Task: estimate the DFT (PBEsol) result for Cd3InScO6 (R3m) (at 10 GPa).
Answer: mean electron mass 0.18 m_e

Task: estimate the PW91 result for RuTiO3 (R3c) (at 7.5 GPa).
Answer: mean electron mass 1.23 m_e

Task: estimate the DFT (PBE) result for SnGe3Si2N8 (Pm) (+1.5% [001]/[010] shear strain).
Answer: mean electron mass 0.30 m_e

Task: estimate the r2SCAN meta-GGA result for MgSiAs2O8 (Amm2) (+1% [010] uniaxial strain).
Answer: mean electron mass 0.41 m_e

Q: What does DFT (PBEsol) give for Al2Se3 (R3)?
A: The mean electron mass is 0.18 m_e.

Q: What does r2SCAN meta-GGA give for PbCd5S6 (Cm) (at the lattice parameters of Cd5HgS6)?
A: The mean electron mass is 0.31 m_e.

Q: What does r2SCAN meta-GGA give for tetragonal WMgSr2O6?
A: The mean electron mass is 1.22 m_e.

Q: What does PBE+D3 give for ordered Ba0.5Ca0.5F2 (R-3m) (-0.75% (11-20) biaxial strain)?
A: The mean electron mass is 0.51 m_e.

Task: estimate the DFT-LDA result for ZrTi3O8 (Cmmm).
Answer: mean electron mass 0.93 m_e

Task: estimate the GFN1-xTB (tight binding) result for ordered Ge0.2Si0.8C (P3m1) (under biaxial strain of +1% in the (0001) plane, other dimensions fixed).
Answer: mean electron mass 0.54 m_e

Task: estimate the GFN1-xTB (tight binding) result for willemite-II Si3N4 (I-43d) (+2% (001) biaxial strain).
Answer: mean electron mass 0.74 m_e
As measured, Si3N4 (amorphous) has an electron mass of 0.5 m_e (film, approximate value).

Task: estimate the DFT (PBE) result for perovskite ScGdO3 (uniaxial ε_[100] = +3%, ε⊥ = 0) (remark: doubtful).
Answer: mean electron mass 4.68 m_e